Computed values

Crystal, Space group, System, Functional, Remark, Highest zone-center phonon [cm⁻¹]
Ba3S4Sn, Pmm2, -, PET-OMAD-S (machine-learned potential), without LO-TO splitting, 247
La2Co3Ge, R-3m, on the lattice of La2Rh3Ge, GGA-PBEsol, without LO-TO splitting, 181
C5Si2Ta2Ti, P3m1, -, PET-MAD-S 1.6 (machine-learned potential), without LO-TO splitting, 828
MgTa2Ti, P4/mmm, -, optB88-vdW, without LO-TO splitting, 244